Q: What does r²SCAN+rVV10 give for a neutral N vacancy (V_N) (site 3 of 6) in In₂Ga₃AlN₆ (#156) (48-atom simulation cell, with respect to the elemental phases) (remark: doubtful: it includes the strain energy of another functional's geometry)?
A: The formation energy is 3.1 eV.

Task: estimate the r2SCAN meta-GGA result for the (100) surface of Al₃PAs₂ (#119) (d_slab = 10.0 Å).
Answer: computed smallest direct gap 1.452 eV